Calculated properties

## LiC(101) deposited on AgInTe2(110)
r2SCAN+rVV10 results
interfacial work of separation: 0.34 J m-2
closest atomic contact across the interface: 2.19 Å
interface dipole barrier: -1.84 eV

## P substituting for Ge or Si at the PtSi(110)/Si0.5Ge0.5(111) interface, 1.25×10¹⁴ atoms/cm²
r2SCAN results
remark: a lone dopant may differ; an idealized interface; this method failed its lab check
dopant energy on the Ge sublattice deep inside Si0.5Ge0.5, relative to the primary interface site: 1.18 eV
dopant energy on the Si sublattice deep inside Si0.5Ge0.5, relative to the primary interface site: 1.21 eV
energy change on moving the dopant from the main interface site to the Ge site in the sixth atomic layer on the Si0.5Ge0.5 side: 0.92 eV
ΔE vs. main interface site (Ge site, 3rd atomic layer of Si0.5Ge0.5): 0.51 eV
E(Si site, 1st atomic layer of Si0.5Ge0.5) − E(main interface site): 0.23 eV
E(Ge site, 1st atomic layer of Si0.5Ge0.5) − E(main interface site): 0.31 eV

## YH2(110) deposited on Ca4Bi2O(001)
r2SCAN+rVV10 results
closest atomic contact across the interface: 2.27 Å
interface dipole barrier: -1.42 eV

## CuInSe2(110) covered by CuAlTe2(110)
HSE06 results
band offset VBM(CuAlTe2) − VBM(CuInSe2): 0.34 eV